* FeCo3 (space group #123), (001) in-plane biaxial strain of -1%: GGA-PBEsol magnetization M 1.80 μB per atom
* ordered W0.5Mo0.5Se0.75Te1.25 (space group #156), +2% axial strain along [0001] at fixed cross-section: rev-vdW-DF2 calculated minimum direct energy gap 0.426 eV
* Ni3O2F4 (space group #31): PET-OMat-S (machine-learned potential) (remark: not the ground state) incompressibility 95 GPa
* ordered PtNiGe0.5Si1.5 (space group #6): PET-OMat-S (machine-learned potential) shear modulus (VRH average) 65.09 GPa, polycrystalline Young's modulus (Hill) 172.0 GPa, Poisson's ratio (Voigt–Reuss–Hill average) 0.321, polycrystalline longitudinal sound velocity 5.034 km s⁻¹, v_t (polycrystal) 2.584 km s⁻¹, Debye characteristic temperature from elastic data 356.3 K
* gallium antimonide (space group #123): GGA-PBE (remark: doubtful) Fermi-surface average of v_F 10.82 10⁵ m/s
* Na2ZnPbO4 (space group I-4m2), at 3 GPa: GGA-PBEsol lattice parameter a 4.563 angstrom, lattice parameter c 8.945 angstrom, density ρ 6.822 g/cm³, mean nearest-neighbour (NN) spacing 2.095 angstrom, mean Zn-site bond distance (CN = 6) 2.190 angstrom
* W2NbS4Se2 (space group #8): PBE+D3(BJ) calculated VBM–CBM gap 0.00 eV
* lithium hydride (space group #225): HSE06@PBE calculated VBM–CBM gap 3.98 eV
* CoAgZn2 (space group P4/mmm), +0.5% biaxial strain in the (001) plane: GGA-PBE Fermi-surface average of v_F 4.908 10⁵ m/s
* CaMgFeH6 (space group F-43m), +1.5% biaxial strain in the (110) plane: SevenNet-0 (machine-learned potential) volume per atom 8.6 Å³/atom
* Al5P4As (space group I-4m2): GGA-PBE (remark: without LO-TO splitting) highest optical phonon frequency at Γ 460 1/cm
* WAg (space group #221): GGA-PBE volume per atom 16.6 Å³/atom
* SrLu2MnF10 (space group #139): PBE+U magnetization M 0.36 μB per atom
* ordered Ge2.5Si0.5N4 (space group #216): GGA-PBEsol m_e* 0.37 m₀
* AuAlTi2O6 (space group #25), under 5 GPa: MACE-MPA-0 (machine-learned potential) volume per atom 11.6 Å³/atom
* LaPb2TaO6 (space group #12), (001) in-plane biaxial strain of +1.5%: GGA-PBE directionally averaged hole effective mass (harmonic mean) 0.805 m₀